DFT results

1. Cu3Rh2Ir6PS16 [I-42m]: HSE06 hybrid DFT Young's modulus 103 GPa, shear modulus 38 GPa, bulk modulus 106 GPa
2. Sc2Pd3PtGa2 [Pn-3m]: r2SCAN meta-GGA Young's modulus 79 GPa
3. Th8PaNi18Ir27 [P6/mmm]: r2SCAN meta-GGA Young's modulus 262 GPa
4. Ba10Ni5O17 [Immm]: r2SCAN meta-GGA Young's modulus 111 GPa